formula, system, theory, remark, initial-state Ga 1s binding-energy shift (relative to its element's mean in the defect-free film) [eV], initial-state Ga 1s binding-energy shift (relative to the same atom without the defect) [eV]
amorphous InGaZnO4 of low density (5.24 g/cm³), "Ga atom (bonded to 4 O; 3.73 Å from the defect) at interstitial H (charge +1; as a hydroxyl; nearest metals Ga at 2.4 Å, Zn at 2.5 Å, Ga at 2.7 Å, Ga at 3.4 Å and Zn at 3.5 Å)", DFT (r2SCAN), "not checked against measurements; a learned potential made the glass; without the cell's charged background, about 0.2 eV higher per unit of positive charge; with the core hole its sign may differ", 0.44, 0.00